DFT results

| crystal | case | theory | remark | result |
|---|---|---|---|---|
| vacuum-separated HfO2 (011) slab containing 8 cation planes and constructed from the non-centrosymmetric orthorhombic structure (space group Pca2_1) | polar axis [001], 1 added O (peroxo) per side per 37 Å² cell | r2SCAN+rVV10 | not checked against measurements; it may have no barrier to the lower form; only metastable | spacing between cation layers 7 and 8 (counted from the polarization's positive face) 1.214 Å |
| vacuum-separated ZrO2 (011) slab containing 8 cation planes and constructed from the non-centrosymmetric orthorhombic structure (space group Pca2_1) | 1 N on O sites at the positive face and as many added H⁺ at the negative face per 38 Å² cell, polar c axis | r2SCAN+rVV10 | not checked against measurements | spacing between cation layers 7 and 8 (counted from the polarization's positive face) 1.618 Å |
| unsupported 8-cation-layer slab model of the (0001) surface of α-Al2O3 (corundum, R-3c) | Miller indices based on a 4.8 × 4.8 × 13.0 Å unit cell, replacement of 3 O with 2 N, 1 such per 20 Å² cell on each surface | r2SCAN+rVV10 | not checked against measurements; it may have no barrier to the lower form; only metastable | spacing between cation layers 7 and 8 (counted from the face with the higher vacuum level) 1.621 Å |
| free-standing rock-salt (Fm-3m) MgO(210) slab with 16 cation layers | 2×1 supercell, 2 H2O adsorbed on each surface per 39 Å² cell | r2SCAN+rVV10 | not checked against measurements | spacing between cation layers 7 and 8 (counted from the surface, mean of both faces) 0.931 Å; spacing between cation layers 8 and 9 (counted from the surface, mean of both faces) 0.941 Å |
| vacuum-separated Hf0.5Zr0.5O2 (011) slab containing 12 cation planes and constructed from the non-centrosymmetric orthorhombic structure (space group Pca2_1) | adsorbate-free, polar axis c, Hf and Zr ordered in alternate layers, +/− faces defined by the as-cleaved polarization | r2SCAN+rVV10 | not checked against measurements; the film left that phase as it relaxed, and what it became depends on the search | spacing between cation layers 7 and 8 (counted from the polarization's positive face) 1.350 Å; spacing between cation layers 8 and 9 (counted from the polarization's positive face) 2.357 Å; spacing between cation layers 9 and 10 (counted from the polarization's positive face) 1.296 Å; spacing between cation layers 10 and 11 (counted from the polarization's positive face) 2.491 Å; spacing between cation layers 11 and 12 (counted from the polarization's positive face) 1.136 Å |
| free-standing (110) film of 16 cation layers cut from zinc blende (F-43m) AlN | indexed with a = 4.4 Å, b = 4.4 Å, c = 4.4 Å, no adsorbates | r2SCAN+rVV10 | not checked against measurements | spacing between cation layers 7 and 8 (counted from the surface, mean of both faces) 1.542 Å; spacing between cation layers 8 and 9 (counted from the surface, mean of both faces) 1.543 Å |
| a free-standing (110) film of 8 cation layers cut from cubic (fluorite, Fm-3m) CeO2 | with 1 H2O taken up on each face per 42 Å² cell | r2SCAN+rVV10 | not checked against measurements; sensitive to the arrangement of H | spacing between cation layers 7 and 8 (counted from the face with the higher vacuum level) 1.809 Å |